We ran hybrid DFT (HSE06) on the magnesium–hydrogen complex (Mg(Ga)–Hᵢ) in zincblende GaAs (space group #216) (charge-state-specific ground-state geometry) (remark: the pair may not be bound; a charge isn't stable at this strain) and found that its (0/-2) charge transition level above the VBM at +1.5% hydrostatic volume change is 1.328 eV and its (0/-2) charge transition level above the VBM at +1% strain under uniaxial stress along [110], most favorable defect orientation is 1.276 eV.